Calculations on a titanium-on-zirconium substitution (Ti_Zr) in 1T-zirconium ditelluride (P-3m1) (25% Ti) with r²SCAN+D3(BJ) yield a lattice constant a of 3.936 Å, a lattice constant c of 6.673 Å, a mean distance from the doped site to its 6 nearest neighbours of 2.807 Å and a change in volume per atom of -2.808 %. With DFT-HSE06, we obtain for a molybdenum-on-copper substitution (Mo_Cu) in delafossite copper indium oxide (R-3m) (1 in 7) a theoretical widest gap near the Fermi level of 0.330 eV, a theoretical gap between filled and empty levels of 0.330 eV, a net spin moment of the cell of 4.999 μB and a largest spin moment on one atom of 3.499 μB. With DFT-r2SCAN, we obtain for Ba5Sr3Ca2Zn2 (Imm2) a density of states within about 0.4 eV of the Fermi level of 1.194 states/eV per atom, a shear modulus (Hill average) of 7.94 GPa, a Young's modulus (Hill average) of 19.86 GPa, an energy of mixing from Ba4CaZn and Sr4CaZn in the P4/mmm structure of -2.014 meV/atom, a Poisson's ratio (Hill average) of 0.251 and a longitudinal speed of sound in a polycrystal of 2.681 km/s. With SevenNet-0 (machine-learned potential), we obtain for BaSr3Mg2Si4O14 (Cm) a bulk modulus of 82 GPa.